Computed values

amorphous Al2O3 surface model with OH at 7.2 nm⁻² and a bound Mo(C6H6) species produced from Mo(C6H6)2 with loss of C6H6, reaction Mo(C6H6)* + H2 → Mo(H2)* + C6H6 (with the co-reactant's H-H bond parted), 1.11 nm² slab cell, gas phase at 10 Pa by transition-state theory on optB88-vdW//r2SCAN+rVV10 (remark: not checked against measurements; a higher saddle may lie on the way; a lower path may exist; a spin crossing wasn't calculated; an upper limit; its electronic state is in doubt; one patch of a glass that a learned potential made; the adsorbed product is no minimum; the precursor's own reaction is doubtful; the products lie above the transition state; the slab has a lower form) => common logarithm of the net per-site reaction rate in s⁻¹ at 150 °C, competition from other reactions ignored -9.4, common logarithm of the net per-site reaction rate in s⁻¹ at 250 °C, competition from other reactions ignored -6.1, common logarithm of the net per-site reaction rate in s⁻¹ at 350 °C, competition from other reactions ignored -3.9, common logarithm of the net per-site reaction rate in s⁻¹ at 450 °C, competition from other reactions ignored -2.3
amorphous HfO2 with 6.7 OH per 100 Å² of surface, reaction O-H* + HfCp(NMe2)3 → O-Hf(C5H5)(NMe2)2* + HNMe2 (HfCp(NMe2)3 = (cyclopentadienyl)tris(dimethylamido)hafnium) at a full inhibitor layer of methanethiol (bound by MeSH + OH* → CH3S* + H2O; 3.3 per nm²), less one molecule per cell,, 1.19 nm² slab cell, gas phase at 10 Pa by transition-state theory on r2SCAN+rVV10 (remark: not checked against measurements; a spectator ligand has slipped on or left its metal; one patch of a glass that a learned potential made; with estimated vibrations) => common logarithm of the net per-site reaction rate in s⁻¹ at 150 °C, competition from other reactions ignored 3.6, common logarithm of the net per-site reaction rate in s⁻¹ at 250 °C, competition from other reactions ignored 2.1, common logarithm of the net per-site reaction rate in s⁻¹ at 350 °C, competition from other reactions ignored 1.0
hydroxylated m-ZrO2(-111) with 4.5 bridging OH/nm², reaction O-H* + Ru(EtCp)2 → O-Ru(EtCp)* + EtCpH (Ru(EtCp)2 = bis(ethylcyclopentadienyl)ruthenium) at a full inhibitor layer of butylphosphonic acid (bound by BuPO3H2 + OH* → PC4H10O3* + H2O; 4.5 per nm²), less one molecule per cell,, 1.33 nm² slab cell, gas phase at 10 Pa by transition-state theory on optB88-vdW//r2SCAN+rVV10 (remark: not checked against measurements; from a constrained structure, not a true saddle; the final products' energy is unknown; the reference layer relaxed to a lower form; with estimated vibrations) => common logarithm of the net per-site reaction rate in s⁻¹ at 150 °C, competition from other reactions ignored -51.4, common logarithm of the net per-site reaction rate in s⁻¹ at 250 °C, competition from other reactions ignored -41.7, common logarithm of the net per-site reaction rate in s⁻¹ at 350 °C, competition from other reactions ignored -35.3
clean tungsten (110) surface, reaction HfI4 → HfI3* + I* at a full inhibitor layer of butanethiol (bound by BuSH → C4H9* + S* + ½ H2; 2.7 per nm²), less one molecule per cell,, 1.48 nm² slab cell, gas phase at 10 Pa by transition-state theory on rev-vdW-DF2//r2SCAN+rVV10 (remark: not checked against measurements; from a constrained structure, not a true saddle; the inhibitors move aside, over an unknown barrier; the product can fall back, so it assumes a further step that takes 1 s; with estimated vibrations) => common logarithm of the net per-site reaction rate in s⁻¹ at 150 °C, competition from other reactions ignored 0.4, common logarithm of the net per-site reaction rate in s⁻¹ at 250 °C, competition from other reactions ignored 0.5, common logarithm of the net per-site reaction rate in s⁻¹ at 350 °C, competition from other reactions ignored 0.6
amorphous SiO2 with 4.1 OH per 100 Å² of surface, reaction O-H* + Si2H6 → O-SiH3* + SiH4, 1.45 nm² slab cell, gas phase at 10 Pa by transition-state theory on r2SCAN+rVV10 (remark: this method missed its lab check on sticking probabilities; a higher saddle may lie on the way; an unconfirmed saddle; one patch of a glass that a learned potential made; the slab has a lower form; with estimated vibrations) => common logarithm of the net per-site reaction rate in s⁻¹ at 150 °C, competition from other reactions ignored -15.6, common logarithm of the net per-site reaction rate in s⁻¹ at 250 °C, competition from other reactions ignored -12.6, common logarithm of the net per-site reaction rate in s⁻¹ at 350 °C, competition from other reactions ignored -10.5, common logarithm of the net per-site reaction rate in s⁻¹ at 450 °C, competition from other reactions ignored -9.0
clean molybdenum (110) surface, reaction GaMe3 → C3H8Ga* + H* (by C-H scission; GaMe3 = trimethylgallium) at a full inhibitor layer of butanethiol (bound by BuSH → C4H9S* + ½ H2; 5.9 per nm²), 1.54 nm² slab cell, gas phase at 10 Pa by transition-state theory on rev-vdW-DF2//r2SCAN+rVV10 (remark: not checked against measurements; an unconfirmed saddle; assumes that the H is carried off; with estimated vibrations) => common logarithm of the net per-site reaction rate in s⁻¹ at 150 °C, competition from other reactions ignored -27.0, common logarithm of the net per-site reaction rate in s⁻¹ at 250 °C, competition from other reactions ignored -22.1, common logarithm of the net per-site reaction rate in s⁻¹ at 350 °C, competition from other reactions ignored -18.7
clean ruthenium (0001) surface, reaction HfCp(NMe2)3 → C11H22HfN3* + H* (by C-H scission; HfCp(NMe2)3 = (cyclopentadienyl)tris(dimethylamido)hafnium) at a full inhibitor layer of acetic acid (bound by AcOH → C2H3O2* + ½ H2; 7.6 per nm²), 1.57 nm² slab cell, gas phase at 10 Pa by transition-state theory on r2SCAN+rVV10 (remark: not checked against measurements; from a constrained structure, not a true saddle; the final products' energy is unknown; the inhibitors move aside, over an unknown barrier; with estimated vibrations) => common logarithm of the net per-site reaction rate in s⁻¹ at 150 °C, competition from other reactions ignored -50.5, common logarithm of the net per-site reaction rate in s⁻¹ at 250 °C, competition from other reactions ignored -42.2, common logarithm of the net per-site reaction rate in s⁻¹ at 350 °C, competition from other reactions ignored -36.5
Cu2O(100) with 5.6 bridging OH per nm² (a model of copper's native oxide), reaction Zr(NMe2)4 → Zr(NMe2)3* + NMe2* (with further changes of bonds; Zr(NMe2)4 = tetrakis(dimethylamido)zirconium), 1.43 nm² cell, gas at 10 Pa by transition-state theory on r2SCAN+rVV10 (remark: this method missed its lab check on sticking probabilities; crowded by its periodic images; includes a rearrangement of the surface; other bonds change too; the product can fall back, so it assumes a further step that takes 1 s; the saddle may be that of another motion; with estimated vibrations) => common logarithm of the net per-site reaction rate in s⁻¹ at 150 °C, competition from other reactions ignored 4.0, common logarithm of the net per-site reaction rate in s⁻¹ at 250 °C, competition from other reactions ignored 0.9, common logarithm of the net per-site reaction rate in s⁻¹ at 350 °C, competition from other reactions ignored -2.3, common logarithm of the net per-site reaction rate in s⁻¹ at 450 °C, competition from other reactions ignored -4.6
amorphous Si3N4 with 4.3 NH2 and 4.3 NH per nm², carrying the product of Ru(chd)(CO)3 → Ru(chd)(CO)2* + CO, reaction Ru(chd)(CO)2* + H2 → RuH(CO)2(chd·H)* (and then RuC8H10O2 leaves to the gas), 1.16 nm² slab cell, gas phase at 10 Pa by transition-state theory on ωB97M-V//r2SCAN+rVV10 (remark: not checked against measurements; an upper limit; its edge-sharing tetrahedra may be unusually reactive; one patch of a glass that a learned potential made; the slab has a lower form) => common logarithm of the net per-site reaction rate in s⁻¹ at 150 °C, competition from other reactions ignored -4.4, common logarithm of the net per-site reaction rate in s⁻¹ at 250 °C, competition from other reactions ignored -2.8, common logarithm of the net per-site reaction rate in s⁻¹ at 350 °C, competition from other reactions ignored -1.7, common logarithm of the net per-site reaction rate in s⁻¹ at 450 °C, competition from other reactions ignored -0.9
amorphous Ta2O5 with 4.7 OH per 100 Å² of surface, reaction O-H* + MoF6 → O-MoF5* + HF, 1.27 nm² slab cell, gas phase at 10 Pa by transition-state theory on r2SCAN+rVV10 (remark: this method missed its lab check on sticking probabilities; a lower path may exist; a proton moves first, over the path's highest saddle; includes a surface proton's move; one patch of a glass that a learned potential made; other bonds change too; the slab has a lower form) => common logarithm of the net per-site reaction rate in s⁻¹ at 150 °C, competition from other reactions ignored 4.2, common logarithm of the net per-site reaction rate in s⁻¹ at 250 °C, competition from other reactions ignored 4.2, common logarithm of the net per-site reaction rate in s⁻¹ at 350 °C, competition from other reactions ignored 4.2, common logarithm of the net per-site reaction rate in s⁻¹ at 450 °C, competition from other reactions ignored 4.1
clean copper (111) surface, reaction benzaldehyde → C7H5O* + H* (by C-H scission), 0.88 nm² slab cell, gas phase at 10 Pa by transition-state theory on optB88-vdW//r2SCAN+rVV10 (remark: r2SCAN+rVV10 missed its lab check on sticking probabilities; assumes that the H is carried off) => common logarithm of the net per-site reaction rate in s⁻¹ at 150 °C, competition from other reactions ignored -2.7, common logarithm of the net per-site reaction rate in s⁻¹ at 250 °C, competition from other reactions ignored -2.2, common logarithm of the net per-site reaction rate in s⁻¹ at 350 °C, competition from other reactions ignored -1.8, common logarithm of the net per-site reaction rate in s⁻¹ at 450 °C, competition from other reactions ignored -1.4
Si(100)-(2×1):H with one H per dimer atom, reaction Mo(MeCp)(CO)2(NO) → Mo(MeCp)(CO)(NO)* + CO (Mo(MeCp)(CO)2(NO) = dicarbonyl(methylcyclopentadienyl)(nitrosyl)molybdenum), 1.18 nm² slab cell, gas phase at 10 Pa by transition-state theory on rev-vdW-DF2//r2SCAN+rVV10 (remark: this method missed its lab check on sticking probabilities) => common logarithm of the net per-site reaction rate in s⁻¹ at 150 °C, competition from other reactions ignored -13.3, common logarithm of the net per-site reaction rate in s⁻¹ at 250 °C, competition from other reactions ignored -11.0, common logarithm of the net per-site reaction rate in s⁻¹ at 350 °C, competition from other reactions ignored -9.4, common logarithm of the net per-site reaction rate in s⁻¹ at 450 °C, competition from other reactions ignored -8.2
bare Si0.5Ge0.5(100) in the p(2×2) buckled-dimer reconstruction, reaction GeCl4 → GeCl3* + Cl*, 1.22 nm² slab cell, gas phase at 10 Pa by transition-state theory on HSE06-D3(BJ)//r2SCAN+rVV10 (remark: r2SCAN+rVV10 missed its lab check on sticking probabilities; a lower path may exist; one random arrangement of the alloy) => common logarithm of the net per-site reaction rate in s⁻¹ at 150 °C, competition from other reactions ignored 4.2, common logarithm of the net per-site reaction rate in s⁻¹ at 250 °C, competition from other reactions ignored 3.8, common logarithm of the net per-site reaction rate in s⁻¹ at 350 °C, competition from other reactions ignored 3.4, common logarithm of the net per-site reaction rate in s⁻¹ at 450 °C, competition from other reactions ignored 3.1
TiN(100) (clean surface), reaction [C5H4N]* + Ru(chd)(CO)3 → [C5H4N]Ru(chd)(CO)2* + CO (Ru(chd)(CO)3 = tricarbonyl(1,3-cyclohexadiene)ruthenium) at a full inhibitor layer of pyridine (bound by pyridine → C5H4N* + ½ H2; 4.5 per nm²), 1.78 nm² slab cell, gas phase at 10 Pa by transition-state theory on r2SCAN+rVV10 (remark: not checked against measurements; from a constrained structure, not a true saddle; its electronic state is in doubt; the final products' energy is unknown; with estimated vibrations) => common logarithm of the net per-site reaction rate in s⁻¹ at 150 °C, competition from other reactions ignored -74.1, common logarithm of the net per-site reaction rate in s⁻¹ at 250 °C, competition from other reactions ignored -60.5, common logarithm of the net per-site reaction rate in s⁻¹ at 350 °C, competition from other reactions ignored -51.2
AlN(0001) with θ(NH2) = 0.75 and θ(NH3) = 0.25 per top-layer Al atom, reaction N-H* + Ru(EtCp)(NC4H4) → N-Ru(EtCp)* + pyrrole (Ru(EtCp)(NC4H4) = (ethylcyclopentadienyl)(pyrrolyl)ruthenium), 1.00 nm² slab cell, gas phase at 10 Pa by transition-state theory on optB88-vdW//r2SCAN+rVV10 (remark: r2SCAN+rVV10 missed its lab check on sticking probabilities; a higher saddle may lie on the way; other bonds change too; the polar slab has an unscreened field) => common logarithm of the net per-site reaction rate in s⁻¹ at 150 °C, competition from other reactions ignored -14.2, common logarithm of the net per-site reaction rate in s⁻¹ at 250 °C, competition from other reactions ignored -11.6, common logarithm of the net per-site reaction rate in s⁻¹ at 350 °C, competition from other reactions ignored -9.7, common logarithm of the net per-site reaction rate in s⁻¹ at 450 °C, competition from other reactions ignored -8.4
amorphous WO3 with 4.1 OH per nm² (a model of tungsten's native oxide), reaction OH* + AcOH → OAc* + H2O (AcOH = acetic acid), 1.46 nm² cell, gas at 10 Pa by transition-state theory on rev-vdW-DF2//r2SCAN+rVV10 (remark: this method missed its lab check on sticking probabilities; from a constrained structure, not a true saddle; one patch of a glass that a learned potential made; with estimated vibrations) => common logarithm of the net per-site reaction rate in s⁻¹ at 150 °C, competition from other reactions ignored -1.4, common logarithm of the net per-site reaction rate in s⁻¹ at 250 °C, competition from other reactions ignored -1.1, common logarithm of the net per-site reaction rate in s⁻¹ at 350 °C, competition from other reactions ignored -0.8, common logarithm of the net per-site reaction rate in s⁻¹ at 450 °C, competition from other reactions ignored -0.5